First-principles data

Compound & Space group & System & Method & Remark & Result \\
\hline
CrW & Pm-3m, #221 & (110)-oriented surface, 10.6 Å film & HSE06 & - & electronic DOS in a window of about ±0.2 eV centered on the Fermi energy 0.513 states/eV per atom \\
LaPdSb2 & P4/nmm, #129 & (100)-oriented surface, 8.9 Å film & r²SCAN & - & electronic DOS in a window of about ±0.2 eV centered on the Fermi energy 0.631 states/eV per atom \\
FeGaZr4 & P4/mcc, #124 & (110)-oriented surface, 13.7 Å film & N12 & - & electronic DOS in a window of about ±0.2 eV centered on the Fermi energy 1.105 states/eV per atom \\
Al2Ru3Ti & Cmmm, #65 & - & HSE06 & - & electronic DOS in a window of about ±0.2 eV centered on the Fermi energy 0.427 states/eV per atom \\
PtRhScSn & I-4m2, #119 & - & r2SCAN+D3(BJ) & - & electronic DOS in a window of about ±0.2 eV centered on the Fermi energy 0.322 states/eV per atom; ⟨v_F⟩ 3.451 10⁵ m/s \\
La2MgY & P4mm, #99 & (110)-oriented surface, 5.2 Å film & HISS & - & electronic DOS in a window of about ±0.2 eV centered on the Fermi energy 1.192 states/eV per atom \\
AlNV2 & R-3m, #166 & (11-20)-oriented surface, 4.3 Å film & r²SCAN & - & electronic DOS in a window of about ±0.2 eV centered on the Fermi energy 0.764 states/eV per atom \\
YRh2B2C & I4/mmm & (100) surface, 9.4 Å film & r²SCAN & - & electronic DOS in a window of about ±0.2 eV centered on the Fermi energy 0.275 states/eV per atom \\
Au2Ca2Zn & - & (100) surface slab, about 11 Å thick (on the ordered crystal's own axes) & r²SCAN & doubtful & electronic DOS in a window of about ±0.2 eV centered on the Fermi energy 0.434 states/eV per atom \\
In3Te2 & R-3m, #166 & (11-20)-oriented surface, 8.6 Å film & vdW-DF3-opt1 & - & electronic DOS in a window of about ±0.2 eV centered on the Fermi energy 0.389 states/eV per atom \\
Hf2Nb2Zn & I4/mmm, #139 & (110)-oriented surface, 7.0 Å film & r²SCAN & - & electronic DOS in a window of about ±0.2 eV centered on the Fermi energy 0.980 states/eV per atom \\
Al3CuHf3Ir2 & P-62m, #189 & - & PBEsol & doubtful & electronic DOS in a window of about ±0.2 eV centered on the Fermi energy 0.360 states/eV per atom \\
EuCdPb & P63mc & - & MS-B86bl & - & electronic DOS in a window of about ±0.2 eV centered on the Fermi energy 1.385 states/eV per atom; spin polarization near the Fermi level 94.39 %; maximum site-projected spin moment 6.634 μB \\
Co5MoTi6 & Immm, #71 & (001)-oriented surface, 18.8 Å film & PBEsol & - & electronic DOS in a window of about ±0.2 eV centered on the Fermi energy 0.800 states/eV per atom; spin polarization near the Fermi level 4.65 %; maximum site-projected spin moment 0.451 μB \\
Ag2Cu2In & R-3m, #166 & - & HSE12s & - & electronic DOS in a window of about ±0.2 eV centered on the Fermi energy 0.268 states/eV per atom \\
AlNbTiW & F-43m, #216 & (110)-oriented surface, 4.5 Å film & PBEsol & - & electronic DOS in a window of about ±0.2 eV centered on the Fermi energy 1.134 states/eV per atom \\
MoTa3 & Fm-3m, #225 & - & vdW-DF3-opt2 & - & electronic DOS in a window of about ±0.2 eV centered on the Fermi energy 1.088 states/eV per atom; ⟨v_F⟩ 6.015 10⁵ m/s \\
Ca5Mg4Y & P4/mmm, #123 & (101)-oriented surface, 15.2 Å film & r²SCAN & - & electronic DOS in a window of about ±0.2 eV centered on the Fermi energy 1.083 states/eV per atom \\
Au2Ga2HfLa & P-6m2, #187 & - & SG4 & - & electronic DOS in a window of about ±0.2 eV centered on the Fermi energy 0.701 states/eV per atom \\
C2FeSc2 & C2/m, #12 & (001)-oriented surface, 10.8 Å film & PBEsol & - & electronic DOS in a window of about ±0.2 eV centered on the Fermi energy 0.800 states/eV per atom; spin polarization near the Fermi level -2.66 %; maximum site-projected spin moment 0.565 μB \\
Ag2CrO2 & - & (10-10) surface slab, about 10 Å thick & vdW-DF-cx & - & electronic DOS in a window of about ±0.2 eV centered on the Fermi energy 0.296 states/eV per atom; spin polarization near the Fermi level 71.44 %; maximum site-projected spin moment 2.592 μB \\
InMgNiRh & F-43m, #216 & (110)-oriented surface, 8.8 Å film & r²SCAN & - & electronic DOS in a window of about ±0.2 eV centered on the Fermi energy 0.500 states/eV per atom \\
AgPd8Te2 & C2/m, #12 & (100)-oriented surface, 13.8 Å film & r²SCAN & - & electronic DOS in a window of about ±0.2 eV centered on the Fermi energy 0.508 states/eV per atom \\
Al2CrMn & P4mm, #99 & (110)-oriented surface, 6.1 Å film & HSE06 & - & electronic DOS in a window of about ±0.2 eV centered on the Fermi energy 0.254 states/eV per atom \\